Calculated properties

Q: What does DFT (r2SCAN) give for La2Y2AlGa3 [P-4m2]?
A: The density is 5.760 g/cc, the average nearest-neighbor distance is 3.181 Å, the unit-cell parameter a is 5.199 Å, the lattice parameter c is 7.379 Å, the mean separation ⟨d⟩ between aluminum and its 8 closest neighbors is 3.196 Å and the mean separation ⟨d⟩ between gallium and its 8 closest neighbors is 3.185 Å.

Task: estimate the DFT (r2SCAN) result for Cd2Pb2PAs3 [C2].
Answer: density 6.352 g/cc, average nearest-neighbor distance 2.622 Å, unit-cell parameter a 13.72 Å, b 6.188 Å, lattice parameter c 6.149 Å and conventional-cell β 116.3 °

Task: estimate the DFT (r2SCAN) result for Cr8B3C [C2].
Answer: density 7.006 g/cc, average nearest-neighbor distance 2.137 Å, unit-cell parameter a 4.165 Å, b 14.39 Å, lattice parameter c 4.175 Å and conventional-cell β 119.3 °

Task: estimate the hybrid DFT (HSE06) result for Rb3ScF6 [Fm-3m].
Answer: density 3.401 g/cc, average nearest-neighbor distance 2.337 Å, unit-cell parameter a 9.326 Å and mean separation ⟨d⟩ between rubidium and its 6 closest neighbors 3.091 Å

Q: What does DFT-PBEsol give for Ni4Co8Pd3Pt [P3m1]?
A: The density is 10.83 g/cc, the average nearest-neighbor distance is 2.449 Å, the unit-cell parameter a is 5.140 Å, the lattice parameter c is 8.184 Å, the mean separation ⟨d⟩ between palladium and its 12 closest neighbors is 2.607 Å and the mean separation ⟨d⟩ between platinum and its 12 closest neighbors is 2.604 Å.

Q: What does DFT-PBEsol give for Mn8V3FeAl4 [Pm-3m] (remark: doubtful)?
A: The density is 6.680 g/cc, the average nearest-neighbor distance is 2.467 Å, the unit-cell parameter a is 5.728 Å, the mean separation ⟨d⟩ between iron and its 8 closest neighbors is 2.453 Å and the mean separation ⟨d⟩ between vanadium and its 8 closest neighbors is 2.490 Å.

Q: What does DFT-PBEsol give for NaAlSnPbO6 [R3]?
A: The density is 6.616 g/cc, the average nearest-neighbor distance is 1.993 Å, the unit-cell parameter a is 5.309 Å, the lattice parameter c is 14.55 Å, the mean separation ⟨d⟩ between lead and its 6 closest neighbors is 2.216 Å and the mean separation ⟨d⟩ between tin and its 6 closest neighbors is 2.088 Å.

Task: estimate the DFT (r2SCAN) result for Li3Ag6Au2 [C2/m].
Answer: density 9.711 g/cc, average nearest-neighbor distance 2.816 Å, unit-cell parameter a 8.963 Å, b 4.079 Å, lattice parameter c 10.30 Å and conventional-cell β 105.3 °

Q: What does DFT (r2SCAN) give for Nb4W2Si3Ge [Amm2]?
A: The density is 9.603 g/cc, the average nearest-neighbor distance is 2.524 Å, the unit-cell parameter a is 3.540 Å, the b is 9.361 Å, the lattice parameter c is 9.354 Å and the mean separation ⟨d⟩ between silicon and its 9 closest neighbors is 2.597 Å.

Task: estimate the hybrid DFT (HSE06) result for Ca3Bi3As2PSe3 [Cm].
Answer: density 6.034 g/cc, average nearest-neighbor distance 2.860 Å, unit-cell parameter a 7.250 Å, b 12.55 Å, lattice parameter c 7.446 Å and conventional-cell β 108.9 °

Task: estimate the DFT-PBEsol result for Mn2Fe2PdNi5 [Pmmm].
Answer: density 9.059 g/cc, average nearest-neighbor distance 2.467 Å, unit-cell parameter a 2.571 Å, b 3.456 Å, lattice parameter c 12.82 Å and mean separation ⟨d⟩ between iron and its 12 closest neighbors 2.499 Å

Task: estimate the hybrid DFT (HSE06) result for NaLiTiTeO6 [R3].
Answer: density 4.150 g/cc, average nearest-neighbor distance 1.945 Å, unit-cell parameter a 5.161 Å, lattice parameter c 15.68 Å, mean separation ⟨d⟩ between sodium and its 6 closest neighbors 2.405 Å and mean separation ⟨d⟩ between lithium and its 6 closest neighbors 2.486 Å

Q: What does DFT (r2SCAN) give for Ca2LaYAg2Te6 [C2/m]?
A: The density is 5.746 g/cc, the average nearest-neighbor distance is 2.930 Å, the unit-cell parameter a is 14.62 Å, the b is 4.391 Å, the lattice parameter c is 11.63 Å and the conventional-cell β is 93.55 °.

Q: What does DFT (r2SCAN) give for Cd6Sn2S4Te3Se [Fmm2]?
A: The density is 6.348 g/cc, the average nearest-neighbor distance is 2.790 Å, the unit-cell parameter a is 8.213 Å, the b is 11.59 Å, the lattice parameter c is 16.52 Å and the mean separation ⟨d⟩ between selenium and its 6 closest neighbors is 2.939 Å.

Task: estimate the DFT (r2SCAN) result for Hf3Co2PtGe3 [Amm2].
Answer: density 12.74 g/cc, average nearest-neighbor distance 2.523 Å, unit-cell parameter a 3.900 Å, b 10.94 Å, lattice parameter c 6.515 Å and mean separation ⟨d⟩ between platinum and its 12 closest neighbors 2.820 Å

Task: estimate the hybrid DFT (HSE06) result for AuBiTe3 [Cmc21].
Answer: density 7.593 g/cc, average nearest-neighbor distance 2.801 Å, unit-cell parameter a 4.577 Å, b 20.10 Å, lattice parameter c 7.498 Å and mean separation ⟨d⟩ between gold and its 4 closest neighbors 2.741 Å